DFT results

[RPBE] Ta diffusion along the (21-31) twin boundary in hcp Ru (remark: the same calculation in r2SCAN missed its lab check): diffusion activation energy along [1̄21̄3̄], including any defect formation = 3.12 eV, activation energy including any defect formation (in the plane, perpendicular to [-12-1-3]) = 3.12 eV
[rev-vdW-DF2] bulk diffusion of Cl in Ir (remark: the same calculation in r2SCAN missed its lab check): Arrhenius activation energy for diffusion, including any point-defect formation term = 3.19 eV